Computed values

BaMgAl3 (space group F222)
functional: BEEF-vdW
density of states within about 0.4 eV of the Fermi level: 0.374 states/eV per atom